DFT results

LuO$_{4}$I (space group Pca2$_{1}$, No. 29) / r2SCAN+rVV10 / average Bader volume per Lu atom: 12.0 Å^3 / average Bader volume per I atom: 14.7 Å^3 / average Bader volume per O atom: 13.4 Å^3
Mg5Rh2 (space group P63/mmc) / DFT-r2SCAN / color coordinate L*: 81 / CIELAB a* (+ red, − green): 1 / b* coordinate in CIELAB colour space: 4 / chroma C*: 4
Ru$_{5}$Zr$_{2}$GeSi$_{2}$ (space group P4/mbm, No. 127) / DFT-r2SCAN / second-order elastic constant C$_{11}$: 350 GPa / second-order elastic constant C$_{12}$: 178 GPa / second-order elastic constant C$_{13}$: 159 GPa / second-order elastic constant C$_{33}$: 321 GPa / second-order elastic constant C$_{44}$: 102 GPa / second-order elastic constant C$_{66}$: 132 GPa
PaTl$_{3}$S$_{4}$ (space group Cmmm, No. 65) / r2SCAN shifted to the HSE06 gap + SOC / calculated excess of the optical onset over the energy gap: 0.96 eV / direct-transition absorption onset at α = 10 × 10⁴ cm⁻¹: 2.82 eV / direct absorption coefficient at 589 nm: 2.9 per μm / η$_{max}$ of an ideal 0.5 μm thick solar cell (direct transitions only): 11.9 %
Rh2Te2BrCl (space group Cm) / r2SCAN+rVV10 / effective hole mass along a direction 3° from the a axis: 0.64 m_e / hole effective mass along the b axis: 2.2 m_e / hole effective mass m$_{h}$* at 3° from the (001) normal: 3.2 m_e
BiCeTl$_{2}$Se$_{4}$ (space group P2/m, No. 10) / r2SCAN+rVV10 / energy above the convex hull: 4 meV per atom / E$_{coh}$ per atom: 3.84 eV atom⁻¹ / density ρ: 7.36 g/cm3
SrLaSe2F (space group P4/nmm) / r2SCAN+rVV10 / magnitude of the La quadrupole coupling constant: 40.3 MHz / La NQR frequency ν$_{NQR}$ (highest line): 8.64 MHz / principal component of the electric field gradient at the fluorine site: -0.42 ×10²¹ V/m² / EFG asymmetry (F): 0.00
ZnCeSbN (space group P4/nmm, No. 129) / DFT-r2SCAN / in-plane (ab) hole effective mass: 0.42 m_e / hole effective mass along the c axis: 1.2 m_e
Ag$_{3}$ScLa$_{4}$ (space group Pmmm, No. 47) / DFT-r2SCAN / La 5d orbital occupancy per atom: 2.4 / centroid of the occupied La 5d PDOS (E$_{F}$ = 0): -1.42 eV / La 4f orbital occupancy per atom: 0.1 / centroid of the occupied La 4f PDOS (E$_{F}$ = 0): -1.26 eV / Sc 3d orbital occupancy per atom: 1.6 / centroid of the occupied Sc 3d PDOS (E$_{F}$ = 0): -0.82 eV
TlPuSn2I8 (space group P2/m) / r2SCAN+U / magnetization: 0.11 T
MnBaK$_{2}$Br$_{6}$ (space group P2$_{1}$/c, No. 14) / r2SCAN+U+rVV10 / mean net atomic charge of K from Bader analysis: 0.85 e / mean net atomic charge of Ba from Bader analysis: 1.55 e / mean net atomic charge of Mn from Bader analysis: 1.38 e / mean net atomic charge of Br from Bader analysis: -0.77 e
Zn$_{4}$MnMg (space group F$\bar{4}$3m, No. 216) / DFT-r2SCAN / imaginary part of the interband dielectric function at 0.5 eV: 133 / imaginary part of the interband dielectric function at 0.75 eV: 76 / imaginary part of the interband dielectric function at 1 eV: 49 / imaginary part of the interband dielectric function at 1.25 eV: 39 / imaginary part of the interband dielectric function at 1.5 eV: 35 / imaginary part of the interband dielectric function at 2 eV: 30
CaAgSe$_{2}$O$_{6}$ (space group C2/c, No. 15) / DFT-r2SCAN / n-type DOS effective mass: 12 m_e / conduction-band effective DOS at room temperature: 1e+21 per cm³ / energy offset of the next same-spin conduction band: 0.00 eV / DOS effective mass m*$_{DOS}$ (holes): 16 m_e / 300 K effective density of valence-band states N$_{V}$: 1.6e+21 per cm³ / energy separation to the next valence band of the same spin: 0.00 eV
Ti2Mn12P7 (space group P-6) / DFT-r2SCAN / largest local spin moment inside an integration sphere: 3.35 μ_B
AgMgCa$_{4}$ (space group F$\bar{4}$3m, No. 216) / DFT-r2SCAN / elastic shear modulus: 11.5 GPa / elastic modulus (E): 30.1 GPa / negative ratio of transverse to axial strain: 0.31 / density ρ: 2.41 g/cm3 / hydrostatic bulk modulus: 26.2 GPa / universal anisotropy index A^U: 0.03
C$_{14}$H$_{21}$NO (space group P2$_{1}$, No. 4) / DFT-HSE06 / calculated E$_{g}$: 3.8 eV
BaMg2IrZn (space group P4/mmm) / DFT-r2SCAN / Fermi-level DOS including spin-orbit effects: 0.48 per eV per atom
BePt$_{2}$Lu (space group Cmcm, No. 63) / DFT-r2SCAN / magnitude of the Be quadrupole coupling constant: 0.379 MHz / Be NQR frequency ν$_{NQR}$ (highest line): 0.190 MHz
Cu$_{2}$GeTe$_{4}$ (space group I$\bar{4}$2m, No. 121) / r2SCAN+rVV10 / ε$_{1}$ at 633 nm: 1.1 / Im(ε) at 633 nm: 4.6
NiAcSrO$_{4}$ (space group I4mm, No. 107) / r2SCAN+U / net magnetization: 0.1 μB/atom
Ti2Co2Pt (space group P4/mbm) / DFT-r2SCAN / elastic shear modulus: 82.1 GPa / elastic modulus (E): 215 GPa / negative ratio of transverse to axial strain: 0.31 / density ρ: 10.1 g/cm3 / hydrostatic bulk modulus: 189 GPa / universal anisotropy index A^U: 0.06
C10H14AgNO6S (space group P21) / r2SCAN+rVV10 / calculated smallest direct gap: 2.40 eV
In$_{2}$Ca$_{5}$Sb$_{6}$ (space group Pbam, No. 55) / r2SCAN+rVV10 / n-type DOS effective mass: 0.68 m_e / conduction-band effective DOS at room temperature: 1.4e+19 per cm³ / energy separation between the two lowest conduction bands: 0.00 eV / hole effective mass m$_{h}$*: 0.41 m_e / DOS effective mass m*$_{DOS}$ (holes): 1.3 m_e / 300 K effective density of valence-band states N$_{V}$: 3.8e+19 per cm³
SrCmVO4 (space group Aem2) / r2SCAN+U / calculated smallest direct gap: 1.07 eV / calculated SOC-corrected band gap: 0.94 eV